harmonic transition-state theory on r2SCAN+rVV10//rev-vdW-DF2 gives CH₃CHCH₂(ads) → CH₃CHCH(ads) + H(ads) on the Ru(10-11) surface (remark: the same calculation in rev-vdW-DF2 missed its lab check on barriers) a log10(kf/s⁻¹) at 200 °C of 10.6, a log10(kf/s⁻¹) at 300 °C of 11.1, a log10(kf/s⁻¹) at 400 °C of 11.4, a log10 of the backward rate constant in site⁻¹ s⁻¹ at 300 °C and unit coverages of 6.4 and a log10 of the reactive sticking coefficient at 300 °C of 0.0.

harmonic transition-state theory on r2SCAN+rVV10//rev-vdW-DF2 gives the reaction MoO((CH3)3CN)* → Mo((CH3)3CN)* + O* on Mo(110) (remark: the same calculation in rev-vdW-DF2 missed its lab check on barriers; a ligand is bound by another atom than usual; the saddle has no imaginary mode on a rigid slab; the barrier may be too low, as DFT didn't follow the whole path; an earlier saddle may be higher) a log10(kf/s⁻¹) at 200 °C of 8.2, a log10(kf/s⁻¹) at 300 °C of 9.1 and a log10(kf/s⁻¹) at 400 °C of 9.7.

harmonic transition-state theory on r2SCAN+rVV10//rev-vdW-DF2 predicts that RhCl(CO)₂* + Zn* -> Rh(CO)₂* + ZnCl* on Rh (111) (remark: the same calculation in rev-vdW-DF2 missed its lab check on barriers; close to its periodic image, so may depend on the cell's size; a lower path, on which other bonds change too, may exist; the slab's lower magnetic state isn't used) has a log10(kf/s⁻¹) at 200 °C, per site at unit coverages of 7.7, a log10(kf/s⁻¹) at 300 °C, per site at unit coverages of 8.7, a log10(kf/s⁻¹) at 400 °C, per site at unit coverages of 9.4 and a log10 of the backward rate constant in site⁻¹ s⁻¹ at 300 °C and unit coverages of 7.7.